{"formula": "alpha′-Ag3In", "case": "+1% [111] uniaxial strain, lateral dimensions fixed", "xc": "r2SCAN meta-GGA", "remark": "doubtful: the k-mesh, or the interpolation on it, may be too coarse", "strain energy [meV/atom]": 0.429, "longitudinal stress in uniaxial tension (+) or compression (−) [GPa]": 0.944}
{"formula": "monoclinic ordered Cs2CaTe1.5S0.5", "sg": "No. 8", "case": "+1.5% shear, axes [001] and [010]", "xc": "r2SCAN meta-GGA", "strain energy [meV/atom]": 0.026, "τ_shear [GPa]": 0.026}
{"formula": "rhombohedral PbSnS2", "sg": "No. 166", "case": "(0001) biaxial strain, ε = +1%", "xc": "CHGNet 0.3.0 (machine-learned potential)", "strain energy [meV/atom]": 0.318, "mean in-plane normal stress in the tension-positive convention [GPa]": 0.204}
{"formula": "Ba2ScBiO6", "sg": "R-3", "case": "+2% biaxial strain in the (0001) plane", "xc": "GGA-PBEsol", "strain energy [meV/atom]": 9.421, "mean in-plane normal stress in the tension-positive convention [GPa]": 5.080}
{"formula": "orthorhombic Na2PtSe2", "sg": "No. 36", "case": "uniaxial strain ε = +1.2% along [010]", "xc": "GGA-PBEsol", "strain energy [meV/atom]": 0.332, "longitudinal stress in uniaxial tension (+) or compression (−) [GPa]": 0.396}
{"formula": "ZnGaAlS2O2", "sg": "C2", "case": "+1% biaxial strain in the (001) plane", "xc": "DFT-LDA", "strain energy [meV/atom]": 1.810, "mean in-plane normal stress in the tension-positive convention [GPa]": 1.819}
{"formula": "ScAg3As2O8", "sg": "C2/m", "case": "+3% uniaxial strain along [010]", "xc": "MACE-MPA-0 (machine-learned potential)", "strain energy [meV/atom]": 3.406, "longitudinal stress in uniaxial tension (+) or compression (−) [GPa]": 2.638}
{"formula": "monoclinic LaYTl2S4", "sg": "No. 10", "case": "+2.4% equibiaxial strain in (001), other strain components zero", "xc": "DFT-LDA", "strain energy [meV/atom]": 11.00, "mean in-plane normal stress in the tension-positive convention [GPa]": 2.718}
{"formula": "orthorhombic Na2AgCl3", "sg": "No. 71", "case": "(001) biaxial strain, ε = +1%", "xc": "r2SCAN meta-GGA", "strain energy [meV/atom]": 0.697, "mean in-plane normal stress in the tension-positive convention [GPa]": 0.510}
{"formula": "wurtzite aluminum phosphide", "case": "(0001) biaxial strain, ε = -0.8%", "xc": "GFN1-xTB (tight binding)", "strain energy [meV/atom]": 1.348, "mean in-plane normal stress in the tension-positive convention [GPa]": -1.286}
{"formula": "chalcopyrite zinc tin phosphide", "sg": "No. 122", "case": "(001) biaxial strain, ε = +1%", "xc": "GGA-PBEsol", "strain energy [meV/atom]": 1.413, "mean in-plane normal stress in the tension-positive convention [GPa]": 1.054}
{"formula": "cubic IrPS", "sg": "No. 198", "case": "uniaxial strain ε = +3.6% along [001]", "xc": "SevenNet-0 (machine-learned potential)", "strain energy [meV/atom]": 9.085, "longitudinal stress in uniaxial tension (+) or compression (−) [GPa]": 5.338}
{"formula": "monoclinic Ge3S5Se", "sg": "No. 8", "case": "(001) biaxial strain, ε = +2%", "xc": "SCAN+rVV10", "strain energy [meV/atom]": 4.002, "mean in-plane normal stress in the tension-positive convention [GPa]": 1.536}
{"formula": "monoclinic Sn3Si5GeC3", "sg": "No. 8", "case": "+3% equibiaxial strain in (001), other strain components zero", "xc": "vdW-DF2", "strain energy [meV/atom]": 20.20, "mean in-plane normal stress in the tension-positive convention [GPa]": 5.132}
{"formula": "rhombohedral ordered In0.2Al0.8Sb0.2As0.8", "sg": "No. 160", "case": "(11-20) biaxial strain, ε = -0.5%", "xc": "r2SCAN meta-GGA", "strain energy [meV/atom]": 0.556, "mean in-plane normal stress in the tension-positive convention [GPa]": -0.709}
{"formula": "β-indium monoselenide", "case": "uniaxial strain ε = +1% along [11-20]", "xc": "r2SCAN+D3(BJ)", "strain energy [meV/atom]": 0.551, "longitudinal stress in uniaxial tension (+) or compression (−) [GPa]": 0.578}
{"formula": "cubic Ag3SO4F", "sg": "No. 215", "case": "uniaxial strain ε = -1% along [110]", "xc": "TM", "strain energy [meV/atom]": 0.112, "longitudinal stress in uniaxial tension (+) or compression (−) [GPa]": -0.213}
{"formula": "rhombohedral ordered CdSe0.6Te0.4", "sg": "No. 160", "case": "uniaxial strain ε = +1.5% along [0001]", "xc": "r2SCAN meta-GGA", "strain energy [meV/atom]": 1.237, "longitudinal stress in uniaxial tension (+) or compression (−) [GPa]": 0.850}
{"formula": "tetragonal ordered Hf0.5Ti0.5SiS4", "sg": "No. 119", "case": "uniaxial strain ε = -0.75% along [100]", "xc": "rev-vdW-DF2", "strain energy [meV/atom]": 0.536, "longitudinal stress in uniaxial tension (+) or compression (−) [GPa]": -1.053}
{"formula": "tetragonal germanium diselenide", "sg": "No. 122", "case": "(110) biaxial strain, ε = -3%", "xc": "r2SCAN meta-GGA", "strain energy [meV/atom]": 6.331, "mean in-plane normal stress in the tension-positive convention [GPa]": -1.211}
{"formula": "rhombohedral ordered Mg0.4Cd0.6Te", "sg": "No. 160", "case": "(10-10) biaxial strain, ε = -1%", "xc": "r2SCAN meta-GGA", "strain energy [meV/atom]": 1.270, "mean in-plane normal stress in the tension-positive convention [GPa]": -0.592}
{"formula": "AlB3N4", "sg": "P-43m", "case": "-3% uniaxial strain along [111]", "xc": "GFN1-xTB (tight binding)", "strain energy [meV/atom]": 10.95, "longitudinal stress in uniaxial tension (+) or compression (−) [GPa]": -16.33}
{"formula": "tetragonal LiAg2SbS4", "sg": "No. 82", "case": "uniaxial strain ε = +0.5% along [110]", "xc": "GGA-PBEsol", "strain energy [meV/atom]": 0.080, "longitudinal stress in uniaxial tension (+) or compression (−) [GPa]": 0.227}
{"formula": "orthorhombic GeSi5", "sg": "No. 44", "case": "uniaxial strain ε = +2% along [001]", "xc": "Tersoff (force field)", "strain energy [meV/atom]": 2.457, "longitudinal stress in uniaxial tension (+) or compression (−) [GPa]": 1.944}